First-principles data

Formula	Symmetry	Case	Theory	Result
NaPoSeS	F222	-	PBEsol	density of states within about 0.4 eV of the Fermi level 0.236 states/eV per atom
Si7C	Pm	Mg substituting for Si (site 2 of 7), 1 in 28	r2SCAN+SOC	density of states within about 0.4 eV of the Fermi level 0.116 states/eV per atom
Pt5InGe	P4/mmm	neutral platinum monovacancy (12-fold site), 28-atom cell	WC	density of states within about 0.4 eV of the Fermi level 0.428 states/eV per atom
LaY2In6	P6/mmm	neutral native yttrium interstitial, 27-atom cell	r2SCAN+SOC	density of states within about 0.4 eV of the Fermi level 0.496 states/eV per atom
Sr3LaPd4	P4/mmm	-	PBEsol	density of states within about 0.4 eV of the Fermi level 0.376 states/eV per atom
La3Pt2Ge2	Immm	-	r2SCAN	density of states within about 0.4 eV of the Fermi level 0.715 states/eV per atom
Cu8Ge	I4/mmm	manganese-for-copper substitution (next to 10 Cu and 2 Ge), 1 in 24	PBEsol	density of states within about 0.4 eV of the Fermi level 0.365 states/eV per atom; spin polarisation near the Fermi level -8.84 %; net spin moment of the cell 3.495 μB; largest spin moment on one atom 3.252 μB
L10 VIr	P4/mmm	-	r2SCAN+D3(BJ)-ATM	density of states within about 0.4 eV of the Fermi level 1.008 states/eV per atom